{"formula": "α-cristobalite SiO₂(101) slab with 4.9 single Si–OH groups per square nanometer of surface", "case": "reaction O-Zr(NEtMe)3* + H2 → O-ZrH(NEtMe)2* + HNEtMe (co-reactant's ligand exchange; following O-H* + Zr(NEtMe)4 → O-Zr(NEtMe)3* + HNEtMe; the grafted Zr is bonded to one O and one OH of the surface), 1.63 nm² cell", "xc": "r2SCAN+rVV10", "remark": "charges from the smooth valence density", "transition-state Bader charge of the reacting zirconium atom [e]": 2.41, "transition-state Bader charge of the reacting nitrogen atom [e]": -1.22}
{"formula": "hydroxylated m-ZrO₂(1̄11) (4.5 bridging OH nm⁻²)", "case": "reaction O-Zr(OMe)3* + H2O → O-Zr(OH)(OMe)2* + MeOH (co-reactant's ligand exchange; following O-H* + Zr(OMe)4 → O-Zr(OMe)3* + MeOH; the grafted Zr is bonded to two O of the surface), 1.33 nm² cell", "xc": "r2SCAN+rVV10", "remark": "charges from the smooth valence density", "transition-state Bader charge of the reacting zirconium atom [e]": 2.62, "transition-state Bader charge of the reacting hydrogen atom [e]": 0.65}
{"formula": "β-Si₃N₄(0001) terminated with 6.0 NH₂ and 6.0 NH groups per nm²", "case": "reaction N-Zr(C5H5)(NMe2)2* + N2H4 → N-Zr(C5H5)(NMe2)(NHNH2)* + HNMe2 (co-reactant's ligand exchange; following N-H* + ZrCp(NMe2)3 → N-Zr(C5H5)(NMe2)2* + HNMe2; the grafted Zr is bonded to one NH of the surface), 1.50 nm² cell", "xc": "r2SCAN+rVV10", "remark": "charges from the smooth valence density", "transition-state Bader charge of the reacting zirconium atom [e]": 2.34, "transition-state Bader charge of the reacting hydrogen atom [e]": 0.49}